Calculated properties

P42/nmc-phase Hf0.75Zr0.25O2 whose cation sites are 6.25% Sr and whose O sites are 3.12% vacant, the vacancies compensating the dopant, fully relaxed Hf23Zr7Sr2O62 supercell, one special quasi-random structure; r²SCAN+rVV10 (remark: not checked against measurements; the tetragonal cell is distorted, and is tetragonal only on average); average ion-clamped dielectric constant ε_∞: 4.71
fluorosilicate glass (SiOF) with 7% F (modelled as Si36F8O68), one Ar atom, at one cell's lowest site, centred 3.15 Å from the nearest atom of the undisturbed glass, closest contact Ar to F 3.17 Å; rev-vdW-DF2 on r²SCAN+rVV10 geometries (remark: not checked against measurements; the glass is a bond-switching model); E(host + dissolved gas) − E(host) − E(free gas): -0.25 eV
Mg-doped monoclinic Hf0.5Zr0.5O2 (P21/c) with Mg on 3.12% of cation sites and charge-compensating vacancies on 1.56% of O sites, epitaxial constraint: polar phase (001), biaxial strain 0%, orientation of lowest energy for this phase, 1 SQS, Zr16Hf15MgO63; r²SCAN+rVV10; mean Mg charge state from Bader partitioning, positive for electron loss: 1.77 e; mean Hf charge state from Bader partitioning, positive for electron loss: 2.72 e; mean Zr charge state from Bader partitioning, positive for electron loss: 2.68 e; mean O charge state from Bader partitioning, positive for electron loss: -1.35 e
glassy InGaZnO4, O atom (bonded to 2 Ga and 1 Zn; 3.49 Å from the defect) at an O vacancy (charge +2; the missing O was bonded to 1 Ga and 2 Zn; nearest metals Zn at 2.0 Å, Zn at 2.0 Å, Ga at 2.6 Å, Ga at 2.9 Å and In at 3.7 Å); LAK on r²SCAN geometries (remark: such values missed their lab check; a learned potential made the glass; includes a lasting rearrangement of the glass); C_Q (e²qQ/h) of ¹⁷O: 4.22 MHz
InCl3 adsorbed on a bare TiSi2 (C54) (001) slab, associative (non-dissociative) adsorption at 0.64 nm⁻²; r²SCAN+rVV10 (remark: partly dissociated, with a bond stretched by over 18%; the thin slab distorts; the surface is metastable, as it has a lower form; at best metastable, as a reacted form is lower in r2SCAN+rVV10); substrate deformation energy E_def,sub: 0.41 eV; adsorbate strain energy (distortion/interaction analysis): 3.26 eV; interaction energy of the strained adsorbate and surface in the distortion/interaction analysis: -7.44 eV; nonlocal vdW term of the adsorption energy: -0.43 eV; ΔZPE of adsorption: 0.01 eV; highest harmonic ν̃ of the adsorbate: 354 cm^-1
hexagonal La2O3 (space group P-3m1), vacancy of O, on the O site with 4 La neighbours at a mean 2.39 Å, net spin 0 μB at charge +2 and 1 μB at charge +1, in a metastable form at charge +1; r²SCAN; offset ΔQ of the potential energy curve minima for charge states +2 and +1: 3.52 amu^½ Å; maximum ionic displacement between the +2 and +1 charge states: 0.18 angstrom
otherwise bare In2O3(111) slab in the bixbyite structure carrying 1.7 adsorbed HF per nm², simulation cell with a 1.78 nm² cross-section parallel to the surface; r²SCAN+rVV10; q_H from Bader charge analysis, averaged over added H with 1 O in the first coordination shell: 0.58 e; mean H-O bond length for added H bonded to 1 O: 0.964 angstrom
ABC-type thermal IrAl ALD on Al/Ir-terminated IrAl(110) (A = Ir(CH2CHCH2)3, B = Al(N(CH3)2)3, C = H2), doses: 10 Pa for 2 s then 100 Pa for 10 s then 100 Pa for 10 s, with 5 s purges; a mean-field microkinetic model on r²SCAN+rVV10//rev-vdW-DF2 (worse than guessing on published processes) (remark: this model missed its lab check; the model has no sink for the precursor's carbon, so any that stays limits growth; no growth of IrAl, with solid AlN favoured; that may be false, as this functional puts deposition too far uphill); net growth per cycle (GPC) of Al at 100 °C: 0.00 atoms/nm²; net growth per cycle (GPC) of Ir at 100 °C: 0.00 atoms/nm²
surface reaction CH3CC_ads → CH2CC_ads + H_ads on single-crystal Ru(10-15); harmonic transition-state theory on optB88-vdW//rev-vdW-DF2 (remark: the same calculation in rev-vdW-DF2 missed its lab check on barriers); 200 °C forward rate constant, log10(k/s⁻¹): 8.6; 300 °C forward rate constant, log10(k/s⁻¹): 9.2; 400 °C forward rate constant, log10(k/s⁻¹): 9.7; common logarithm of the rate constant of the back reaction in s⁻¹ per site, at 300 °C and unit coverages: 7.2
the second intermediate in the aqueous cleavage of the Nb-N bond of NbO(OH)2-NHNbO(OH)2 (a cluster model of the oxidised surface of a nitride of Nb) by HF2⁻, 3 further explicit waters, etchant at 1 mol/L, a path on which the metal first binds the new group; at this point: with the bond whole and a new group other than water on the metal; B3LYP-D4/C-PCM; distance between the central Nb and the leaving N: 2.244 angstrom
BCl3···CH3OH precursor complex on the gas-phase protolysis pathway to BCl2OCH3 + HCl, multiplicity = 1; ωB97X-D3(BJ); B-Cl bond length (bond that breaks during the reaction): 1.82 angstrom; Mayer bond order of the B–Cl bond broken in the reaction: 1.19; H-O bond length (bond that breaks during the reaction): 0.97 angstrom; Mayer bond order of the H–O bond broken in the reaction: 0.91; boron–oxygen distance for the bond that the reaction forms: 1.62 angstrom; Mayer bond order (MBO) of the B–O bond created during the reaction: 0.69
vacuum-separated HfO2 (001) slab containing 6 cation planes and constructed from the antipolar orthorhombic structure (space group Pbca), ε_∥ = +1.5% (biaxial), both faces clean, (hkl) in the 10.0 × 5.2 × 5.0 Å setting; r²SCAN+rVV10 (remark: not checked against measurements; the k-mesh can miss a band edge); average ionization potential of the two surfaces: 7.23 eV; mean of the top- and bottom-surface EAs: 3.15 eV; computed bandgap (counting any surface states): 4.08 eV